Computed values

LDA run on α-titanium, point defect Cd_Ti, 1 in 36 finished: D(E) averaged from about 0.4 eV below to about 0.4 eV above EF = 1.346 states/eV per atom